Calculated properties

According to PBEsol, adsorbed atomic P on the (111) surface of Cu in Fm-3m (unreconstructed, with the A step (close-packed, with a square microfacet), on the vicinal (557) surface with terraces 12.4 Å wide, one P per 7.6 Å of step, with P in the terrace's middle, in an hcp hollow, bonded to 3 Cu of the terrace) has a height above the unrelaxed terrace of 1.58 Å and a shortest P-Cu distance of 2.20 Å.
According to PBEsol, the solute Sn on the (111) surface of Co in Fm-3m (unreconstructed, with the B step (close-packed, with a triangular microfacet), on the vicinal (332) surface with terraces 11.3 Å wide, one Sn per 7.3 Å of step, with Sn in place of a top-layer Co atom in the terrace's middle) has a height above the unrelaxed terrace of 0.64 Å and a shortest Sn-Co distance of 2.59 Å.